{"compound": "MgSbS2Br", "space_group": "C2/m", "method": "r2SCAN", "direction-averaged hole mass mh (harmonic mean) [mₑ]": 2.666}